Calculations on FeO$_{3}$Sb (No. 161) (spins alternating (0001) planes) with LAK yield a largest local magnetic moment (spin contribution) of 3.985 Bohr magnetons.
With PBE, we obtain for Ni$_{8}$Pb$_{3}$Sr$_{3}$ (No. 58) a largest local magnetic moment (spin contribution) of 0.000 Bohr magnetons.
With AM05, we obtain for CoNiO$_{2}$ (No. 10) (+1.6% biaxial strain in the (100) plane) a largest local magnetic moment (spin contribution) of 2.402 Bohr magnetons.
Calculations on TlMn3VO6 (Cm) with PBE+U yield a largest local magnetic moment (spin contribution) of 4.550 Bohr magnetons.
With PBE+U, we obtain for triclinic nickel(II) metavanadate a largest local magnetic moment (spin contribution) of 1.780 Bohr magnetons.
With PBE+U, we obtain for V2In4O9 (Pbam) a largest local magnetic moment (spin contribution) of 1.820 Bohr magnetons.
With LDA, we obtain for CaMn2SbBi (P3m1) (-0.8% uniaxial strain along [11-20]) a largest local magnetic moment (spin contribution) of 3.246 Bohr magnetons.
With r2SCAN, we obtain for O$_{8}$ScTl$_{3}$V$_{2}$ (No. 164) a largest local magnetic moment (spin contribution) of 0.000 Bohr magnetons.
With PBE, we obtain for Al$_{4}$Ga$_{4}$Ni$_{4}$Y (No. 139) a largest local magnetic moment (spin contribution) of 0.000 Bohr magnetons.
With r2SCAN, we obtain for Mn5AgF12 (Cmmm) a largest local magnetic moment (spin contribution) of 4.620 Bohr magnetons.
Calculations on BaFe$_{2}$O$_{6}$Zr (No. 146) with r2SCAN yield a largest local magnetic moment (spin contribution) of 3.935 Bohr magnetons.
Calculations on MgV2O5 (Cmcm) with PBE+U yield a largest local magnetic moment (spin contribution) of 1.060 Bohr magnetons.